- fcc platinum: GGA-PBEsol mean density of states in a window of roughly ±0.2 eV centred on E_F 1.780 states/eV per atom, mean Fermi speed 4.393 10⁵ m/s, G_H 66.73 GPa, isotropic Young's modulus in the Voigt–Reuss–Hill (VRH) scheme 186.0 GPa, elastic stiffness c44 78.54 GPa, transverse acoustic velocity v_T in polycrystalline form 1.756 km/s [measured: shear modulus = 63.12 GPa (298 K, quasi-isotropic), Young's modulus = 167 GPa (293 K), C44 = 76.5 GPa (single crystal, 300 K), transverse speed of sound = 1730 m/s (293 K)]
- K3CoF6 (potassium hexafluorocobaltate(III)) in No. 225: GGA-PBEsol mean density of states in a window of roughly ±0.2 eV centred on E_F 0.754 states/eV per atom, spin polarisation near the Fermi level -99.94 %, maximum site-projected spin moment 3.101 μB